Calculated properties

Calculations on a wurtzite-type Al0.67Sc0.33N(0001) capacitor with Ti-terminated TiN(111) electrodes at zero bias (8 cation planes thick, ordered alloy with zigzag chains of the rarer cation, rock-salt TiN strained to fit the film, single domain, with 1/3 O added for each outermost cation at its top interface, polarized away from the top interface) with TASK on r2SCAN+rVV10 geometries (remark: the same calculation in HSE06 missed its lab check; the electrode is strained by up to 5.6%; an interface reacted; sensitive to spin; carriers spilled into the film in r2SCAN+rVV10, so barriers and fields reflect a pinned band edge, not the interface) yield a conduction-band offset from the electrode Fermi level (P away from the interface) of -0.09 eV, an electron Schottky barrier height with polarization pointing toward the interface of 2.12 eV, a p-type SBH (polarization away from the interface) of 4.18 eV and a p-type SBH (polarization into the interface) of 1.97 eV.
With LDA on r2SCAN+rVV10 geometries, we obtain for a shorted capacitor of wurtzite Al0.67Sc0.33N (0001) on Pt(111) and under W-ended WN(0001) (8 cation planes thick, ordered alloy with zigzag chains of the rarer cation, fcc Pt and NiAs-type WN strained to fit the film, abrupt single-domain model, polarized toward the top interface) (remark: the same calculation in HSE06 missed its lab check) a conduction-band offset from the electrode Fermi level (P away from the interface) of 1.47 eV, an electron Schottky barrier height with polarization pointing toward the interface of 1.16 eV, a p-type SBH (polarization away from the interface) of 1.23 eV and a p-type SBH (polarization into the interface) of 1.54 eV.
Calculations on a ferroelectric Pca2_1 Hf0.5Zr0.5O2(001) film sandwiched between Ti-terminated TiN(111) electrodes under short-circuit conditions (8 cation monolayers, ordered alloy, rock-salt TiN coherently strained to the film, ideal abrupt single-domain model, polarization with respect to cubic fluorite (Fm-3m), O-deficient top interface with 1/6 O missing per outermost cation, P away from the top interface) with PBEsol on r2SCAN+rVV10 geometries (remark: the same calculation in HSE06 missed its lab check; the film became distorted at an interface) yield a conduction-band offset from the electrode Fermi level (P away from the interface) of 0.75 eV and an electron Schottky barrier height with polarization pointing toward the interface of 0.30 eV.